[PBEsol] orthorhombic Ag2GeS3 in Cmc21: formation energy per atom = -0.22 eV/atom; vs measured: formation enthalpy -198 kJ/mol (298 K, EMF)